Computed values

[r2SCAN+rVV10] initially bare NiAl(110), after adsorbing 8.7 H per nm², 0.92 nm² cell (remark: from a provisional projection): mean H-Ni ICOHP (added H bonded to 1 Al and 2 Ni) = -1.21 eV, mean H-Ni bond order ICOBI (added H bonded to 1 Al and 2 Ni) = 0.16, mean H-Al ICOHP (added H bonded to 1 Al and 2 Ni) = -2.31 eV, mean H-Al bond order ICOBI (added H bonded to 1 Al and 2 Ni) = 0.32